Calculated properties

With DFT (r2SCAN), we obtain for ZrTiN2 (Fd-3m) a modulus of rigidity of 168 GPa and an E of 418 GPa.
With r2SCAN+D4, we obtain for TaWSe4 (P2/m) a modulus of rigidity of 27 GPa and an E of 65 GPa.
With r2SCAN+U, we obtain for CoZr4(AsO4)6 (R-3) a modulus of rigidity of 35 GPa and an E of 93 GPa.
Calculations on CsRbBa3PtHfTa2O13 (Cmcm) with r2SCAN+rVV10 yield a modulus of rigidity of 64 GPa and an E of 162 GPa.
With r2SCAN+rVV10, we obtain for NaNbTe2 (P-6m2) a modulus of rigidity of 28 GPa and an E of 71 GPa.
With DFT (r2SCAN), we obtain for TiNiSi-type YPdAl a modulus of rigidity of 33 GPa and an E of 89 GPa.
Calculations on BaRu2Ga5 (C2/m) with DFT (r2SCAN) yield a modulus of rigidity of 33 GPa and an E of 88 GPa.
Calculations on LiTl5Ag4S10 (Pc) with r2SCAN+rVV10 yield a modulus of rigidity of 12 GPa and an E of 34 GPa.
With r2SCAN+rVV10, we obtain for LiLaGeS3 (Pnma) a modulus of rigidity of 29 GPa and an E of 73 GPa.
Calculations on Nb3W5 (Im-3m) with DFT (r2SCAN) yield a modulus of rigidity of 103 GPa and an E of 273 GPa.
With r2SCAN+U, we obtain for GaCrMo2O8 (Cm) a modulus of rigidity of 61 GPa and an E of 164 GPa.
Calculations on BaSc8Sn2Te8 (Cmcm) with DFT (r2SCAN) yield a modulus of rigidity of 31 GPa and an E of 77 GPa.
Calculations on ZnH(OH) (P3m1) with DFT (r2SCAN) yield a modulus of rigidity of 10 GPa and an E of 28 GPa.
With DFT (r2SCAN), we obtain for CuNbF8 (P2/c) a modulus of rigidity of 13 GPa and an E of 32 GPa.
Calculations on Ca12Sb3(BO3)4As (P6_3/mmc) with DFT (r2SCAN) yield a modulus of rigidity of 46 GPa and an E of 113 GPa.
With DFT (r2SCAN), we obtain for LiY2CuSe4 (R3m) a modulus of rigidity of 25 GPa and an E of 65 GPa.
Calculations on NaBa3Cu3P3 (R3m) with r2SCAN+rVV10 yield a modulus of rigidity of 17 GPa and an E of 43 GPa.
Calculations on Tl2SiF6 (Fm-3m) with DFT (r2SCAN) yield a modulus of rigidity of 6 GPa and an E of 17 GPa.
With DFT (r2SCAN), we obtain for Pb12Ti11TcO35Cl (P4mm) a modulus of rigidity of 40 GPa and an E of 101 GPa.
Calculations on Sr2CaF6 (P-3m1) with r2SCAN+rVV10 yield a modulus of rigidity of 37 GPa and an E of 97 GPa.
Calculations on MnCu7 (Fm-3m) with DFT (r2SCAN) yield a modulus of rigidity of 57 GPa and an E of 151 GPa.
Calculations on ThFe3Co2 (P6/mmm) with DFT (r2SCAN) yield a modulus of rigidity of 45 GPa and an E of 122 GPa.
Calculations on tau-boride Sc2Ni21B6 with DFT (r2SCAN) yield a modulus of rigidity of 94 GPa and an E of 249 GPa.
Calculations on Al3V3O8 (R3m) with DFT (r2SCAN) yield a modulus of rigidity of 112 GPa and an E of 286 GPa.